Simulation summary

Compound, Case, Method, Remark, Result
adsorbate-free amorphous HfO2, "MoO2Cl2 adsorbed on a full inhibitor layer of aniline (bound by aniline → C6H6N* + H*; 1.7 per nm²), 1.19 nm² cell", transition-state theory on r2SCAN+rVV10, not checked against measurements; one patch of a glass that a learned potential made; with estimated vibrations, Arrhenius activation energy of molecular desorption (400 °C) 1.49 eV; log10 of the prefactor of molecular desorption in s⁻¹ (400 °C) 17.0; log10 of the rate constant of molecular desorption in s⁻¹ (250 °C) 2.6; log10 of the rate constant of molecular desorption in s⁻¹ (400 °C) 5.9; log10 of the rate constant of molecular desorption in s⁻¹ (550 °C) 7.9
pristine W(110), "Mo(C6H6)2 adsorbed on a full inhibitor layer of butanethiol (bound by BuSH → C4H9S* + ½ H2; 6.1 per nm²), less one molecule per cell,, 1.48 nm² cell", transition-state theory on r2SCAN+rVV10, not checked against measurements; a structure isn't fully relaxed; the reference layer relaxed to a lower form; with estimated vibrations, Arrhenius activation energy of molecular desorption (250 °C) 0.42 eV; log10 of the prefactor of molecular desorption in s⁻¹ (250 °C) 16.4; log10 of the rate constant of molecular desorption in s⁻¹ (150 °C) 11.5; log10 of the rate constant of molecular desorption in s⁻¹ (250 °C) 12.4; log10 of the rate constant of molecular desorption in s⁻¹ (350 °C) 13.1
"amorphous Si3N4 with 4.3 NH2 and 4.3 NH per nm², carrying the product of N-H* + Ru(acac)3 → N-Ru(acac)2* + Hacac", "H2 adsorbed, 2.33 nm² cell", transition-state theory on r2SCAN+rVV10, not checked against measurements; one patch of a glass that a learned potential made; the slab has a lower form, Arrhenius activation energy of molecular desorption (250 °C) 0.00 eV; log10 of the prefactor of molecular desorption in s⁻¹ (250 °C) 12.8; log10 of the rate constant of molecular desorption in s⁻¹ (150 °C) 12.7; log10 of the rate constant of molecular desorption in s⁻¹ (250 °C) 12.8; log10 of the rate constant of molecular desorption in s⁻¹ (350 °C) 12.8; log10 of the rate constant of molecular desorption in s⁻¹ (450 °C) 12.7
H-covered Si0.5Ge0.5(100)-(2×1) in which both atoms of every dimer carry one H each, "bis(cyclopentadienyl)ruthenium adsorbed, 1.22 nm² cell", transition-state theory on ωB97M-V//r2SCAN+rVV10, not checked against measurements; one random arrangement of the alloy, Arrhenius activation energy of molecular desorption (250 °C) 0.57 eV; log10 of the rate constant of molecular desorption in s⁻¹ (150 °C) 9.4; log10 of the rate constant of molecular desorption in s⁻¹ (250 °C) 10.7; log10 of the rate constant of molecular desorption in s⁻¹ (350 °C) 11.6; log10 of the rate constant of molecular desorption in s⁻¹ (450 °C) 12.2
bare TiN(100), "MoO2Cl2 adsorbed on a full inhibitor layer of 1,3-diisopropylimidazol-2-ylidene (bound by IiPr → C9H15N2* + ½ H2; 1.7 per nm²), less one molecule per cell,, 1.78 nm² cell", transition-state theory on r2SCAN+rVV10, not checked against measurements; its electronic state is in doubt; with estimated vibrations, Arrhenius activation energy of molecular desorption (400 °C) 5.07 eV; log10 of the prefactor of molecular desorption in s⁻¹ (400 °C) 19.1; log10 of the rate constant of molecular desorption in s⁻¹ (250 °C) -29.7; log10 of the rate constant of molecular desorption in s⁻¹ (400 °C) -18.8; log10 of the rate constant of molecular desorption in s⁻¹ (550 °C) -11.9
amorphous SiO2 with 4.1 OH per nm², "(1,3-cyclohexadiene)(methylcyclopentadienyl)iridium adsorbed, 1.45 nm² cell", transition-state theory on HSE06-D3(BJ)//r2SCAN+rVV10, not checked against measurements; one patch of a glass that a learned potential made; the slab has a lower form, Arrhenius activation energy of molecular desorption (250 °C) 1.06 eV; log10 of the rate constant of molecular desorption in s⁻¹ (150 °C) 5.3; log10 of the rate constant of molecular desorption in s⁻¹ (250 °C) 7.7; log10 of the rate constant of molecular desorption in s⁻¹ (350 °C) 9.3; log10 of the rate constant of molecular desorption in s⁻¹ (450 °C) 10.5
F-terminated amorphous Al2O3 (7.2 F nm⁻²), "bis(ethylcyclopentadienyl)ruthenium adsorbed, 1.11 nm² cell", transition-state theory on HSE06-D3(BJ)//r2SCAN+rVV10, not checked against measurements; one patch of a glass that a learned potential made; the slab has a lower form, Arrhenius activation energy of molecular desorption (250 °C) 1.26 eV; log10 of the rate constant of molecular desorption in s⁻¹ (150 °C) 2.6; log10 of the rate constant of molecular desorption in s⁻¹ (250 °C) 5.5; log10 of the rate constant of molecular desorption in s⁻¹ (350 °C) 7.4; log10 of the rate constant of molecular desorption in s⁻¹ (450 °C) 8.8
native-oxide model for ruthenium consisting of a disordered RuO2 layer on Ru(0001) with 3.8 OH per square nanometre, "bis(cyclopentadienyl)ruthenium adsorbed, 1.57 nm² cell", transition-state theory on r2SCAN+rVV10, not checked against measurements; one patch of a glass that a learned potential made, Arrhenius activation energy of molecular desorption (250 °C) 1.00 eV; log10 of the prefactor of molecular desorption in s⁻¹ (250 °C) 16.7; log10 of the rate constant of molecular desorption in s⁻¹ (150 °C) 4.8; log10 of the rate constant of molecular desorption in s⁻¹ (250 °C) 7.1; log10 of the rate constant of molecular desorption in s⁻¹ (350 °C) 8.6; log10 of the rate constant of molecular desorption in s⁻¹ (450 °C) 9.7
pristine Cu(111), "RuO4 adsorbed on a full inhibitor layer of butyltrihydroxysilane (bound by Si(nBu)(OH)3 → SiC4H11O3* + ½ H2; 5.4 per nm²), less one molecule per cell,, 1.48 nm² cell", transition-state theory on rev-vdW-DF2//r2SCAN+rVV10, not checked against measurements; it binds more strongly between the inhibitors; the reference layer relaxed to a lower form; with estimated vibrations, Arrhenius activation energy of molecular desorption (250 °C) 0.69 eV; log10 of the rate constant of molecular desorption in s⁻¹ (150 °C) 7.2; log10 of the rate constant of molecular desorption in s⁻¹ (250 °C) 8.8; log10 of the rate constant of molecular desorption in s⁻¹ (350 °C) 9.8
hydroxylated (0001) face of hexagonal La2O3 at an areal OH density of 10.0 nm⁻², "(cyclopentadienyl)tris(dimethylamido)hafnium adsorbed, 1.20 nm² cell", transition-state theory on HSE06-D3(BJ)//r2SCAN+rVV10, "not checked against measurements; includes a rearrangement of the surface; the slab has a lower form; the surface has many forms, and lower ones may exist", Arrhenius activation energy of molecular desorption (250 °C) 1.53 eV; log10 of the rate constant of molecular desorption in s⁻¹ (150 °C) 4.7; log10 of the rate constant of molecular desorption in s⁻¹ (250 °C) 8.2; log10 of the rate constant of molecular desorption in s⁻¹ (350 °C) 10.6; log10 of the rate constant of molecular desorption in s⁻¹ (450 °C) 12.3
pristine Rh(111), "MoCl5 adsorbed on a full inhibitor layer of (dimethylamino)trimethylsilane (bound by SiMe3(NMe2) → SiC5H14N* + ½ H2; 2.0 per nm²), less one molecule per cell,, 0.99 nm² cell", transition-state theory on optB88-vdW//r2SCAN+rVV10, not checked against measurements; its electronic state is in doubt; r2SCAN+rVV10's magnetism here may be an artefact; with estimated vibrations, Arrhenius activation energy of molecular desorption (400 °C) 3.70 eV; log10 of the rate constant of molecular desorption in s⁻¹ (250 °C) -17.3; log10 of the rate constant of molecular desorption in s⁻¹ (400 °C) -9.3; log10 of the rate constant of molecular desorption in s⁻¹ (550 °C) -4.3
clean TiSi2(001) with the C54 structure, "H2O adsorbed on a full inhibitor layer of acetic acid (bound by AcOH → C2H3O2* + H*; 3.2 per nm²), 1.57 nm² cell", transition-state theory on rev-vdW-DF2//r2SCAN+rVV10, r2SCAN+rVV10 missed its lab check on layers' densities and losses; includes a rearrangement of the surface; the slab has a lower form, Arrhenius activation energy of molecular desorption (250 °C) 0.65 eV; log10 of the rate constant of molecular desorption in s⁻¹ (150 °C) 8.7; log10 of the rate constant of molecular desorption in s⁻¹ (250 °C) 10.2; log10 of the rate constant of molecular desorption in s⁻¹ (350 °C) 11.2; log10 of the rate constant of molecular desorption in s⁻¹ (450 °C) 11.9
"hydroxylated monoclinic ZrO2(-111), with 4.5 bridging OH per nm², carrying the product of Mo(C6H6)2 → Mo(C6H6)* + C6H6", "H2 adsorbed, 1.33 nm² cell", transition-state theory on HSE06-D3(BJ)//r2SCAN+rVV10, not checked against measurements; the precursor's own reaction is doubtful, Arrhenius activation energy of molecular desorption (250 °C) 0.05 eV; log10 of the rate constant of molecular desorption in s⁻¹ (150 °C) 12.5; log10 of the rate constant of molecular desorption in s⁻¹ (250 °C) 12.7; log10 of the rate constant of molecular desorption in s⁻¹ (350 °C) 12.7; log10 of the rate constant of molecular desorption in s⁻¹ (450 °C) 12.8
"Mo(110), with half a layer of O in threefold hollows (2×1)", "bis(ethylcyclopentadienyl)ruthenium adsorbed on a full inhibitor layer of (dimethylamino)trimethylsilane (bound by SiMe3(NMe2) → SiC3H9* + C2H6N*; 1.1 per nm²), less one molecule per cell,, 1.82 nm² cell", transition-state theory on optB88-vdW//r2SCAN+rVV10, not checked against measurements; with estimated vibrations, Arrhenius activation energy of molecular desorption (250 °C) 1.18 eV; log10 of the rate constant of molecular desorption in s⁻¹ (150 °C) 4.2; log10 of the rate constant of molecular desorption in s⁻¹ (250 °C) 6.9; log10 of the rate constant of molecular desorption in s⁻¹ (350 °C) 8.7
clean distorted cubic-phase TaN(100), "MoO2Cl2 adsorbed on a full inhibitor layer of acetic acid (bound by AcOH → C2H3O2* + ½ H2; 5.2 per nm²), 1.54 nm² cell", transition-state theory on r2SCAN+rVV10, "not checked against measurements; the adsorbed precursor is ionized, so this holds only at about one per cell; the ideal slab's distortion is peculiar to this cell; with estimated vibrations", Arrhenius activation energy of molecular desorption (400 °C) 0.95 eV; log10 of the prefactor of molecular desorption in s⁻¹ (400 °C) 16.4; log10 of the rate constant of molecular desorption in s⁻¹ (250 °C) 7.3; log10 of the rate constant of molecular desorption in s⁻¹ (400 °C) 9.3; log10 of the rate constant of molecular desorption in s⁻¹ (550 °C) 10.6
amorphous MoO3 with 4.1 OH per nm² (a model of molybdenum's native oxide), "tetrakis(dimethylamido)hafnium adsorbed on a full inhibitor layer of butylphosphonic acid (bound by BuPO3H2 + OH* → PC4H10O3* + H2O; 3.4 per nm²), less one molecule per cell,, 1.46 nm² cell", transition-state theory on rev-vdW-DF2//r2SCAN+rVV10, "not checked against measurements; its electronic state is in doubt; may be too low, as electrons probably enter the slab's coarsely sampled conduction band; one patch of a glass that a learned potential made; the reference layer relaxed to a lower form; with estimated vibrations", Arrhenius activation energy of molecular desorption (250 °C) 1.45 eV; log10 of the rate constant of molecular desorption in s⁻¹ (150 °C) 3.1; log10 of the rate constant of molecular desorption in s⁻¹ (250 °C) 6.4; log10 of the rate constant of molecular desorption in s⁻¹ (350 °C) 8.6
dimerized Si(100)-(2×1) surface saturated with one H atom per dimer atom, "H2O adsorbed on a full inhibitor layer of butylphosphonic acid (bound by BuPO3H2 + H* → PC4H10O3* + H2; 5.1 per nm²), 1.18 nm² cell", transition-state theory on optB88-vdW//r2SCAN+rVV10, r2SCAN+rVV10 missed its lab check on layers' densities and losses, Arrhenius activation energy of molecular desorption (250 °C) 0.34 eV; log10 of the rate constant of molecular desorption in s⁻¹ (150 °C) 12.2; log10 of the rate constant of molecular desorption in s⁻¹ (250 °C) 13.0
bare Ru(0001), "dimethylbis(methylcyclopentadienyl)hafnium adsorbed, 1.57 nm² cell", transition-state theory on optB88-vdW//r2SCAN+rVV10, not checked against measurements; the adsorbed molecule has a nearly broken bond, Arrhenius activation energy of molecular desorption (250 °C) 2.29 eV; log10 of the rate constant of molecular desorption in s⁻¹ (150 °C) -7.6; log10 of the rate constant of molecular desorption in s⁻¹ (250 °C) -2.3; log10 of the rate constant of molecular desorption in s⁻¹ (350 °C) 1.2; log10 of the rate constant of molecular desorption in s⁻¹ (450 °C) 3.7
pristine Ir(111), "MoO2Cl2 adsorbed on a full inhibitor layer of butanethiol (bound by BuSH → C4H9S* + ½ H2; 5.7 per nm²), 1.59 nm² cell", transition-state theory on r2SCAN+rVV10, not checked against measurements; with estimated vibrations, Arrhenius activation energy of molecular desorption (400 °C) 0.50 eV; log10 of the prefactor of molecular desorption in s⁻¹ (400 °C) 16.4; log10 of the rate constant of molecular desorption in s⁻¹ (250 °C) 11.6; log10 of the rate constant of molecular desorption in s⁻¹ (400 °C) 12.7
"AlN(0001), with NH2 on three in four of the top Al atoms and NH3 on the rest, carrying the product of N-H* + MoCp2H2 → N-MoH2(C5H5)* + CpH", "H2 adsorbed, 1.00 nm² cell", transition-state theory on HSE06-D3(BJ)//r2SCAN+rVV10, not checked against measurements; the polar slab has an unscreened field; the precursor's own reaction is doubtful, Arrhenius activation energy of molecular desorption (250 °C) 0.01 eV; log10 of the rate constant of molecular desorption in s⁻¹ (150 °C) 12.8; log10 of the rate constant of molecular desorption in s⁻¹ (250 °C) 12.9; log10 of the rate constant of molecular desorption in s⁻¹ (350 °C) 12.9; log10 of the rate constant of molecular desorption in s⁻¹ (450 °C) 12.9
pristine TiC(100), "bis(cyclopentadienyl)ruthenium adsorbed, 1.21 nm² cell", transition-state theory on optB88-vdW//r2SCAN+rVV10, not checked against measurements, Arrhenius activation energy of molecular desorption (250 °C) 0.59 eV; log10 of the rate constant of molecular desorption in s⁻¹ (150 °C) 8.9; log10 of the rate constant of molecular desorption in s⁻¹ (250 °C) 10.2; log10 of the rate constant of molecular desorption in s⁻¹ (350 °C) 11.1; log10 of the rate constant of molecular desorption in s⁻¹ (450 °C) 11.8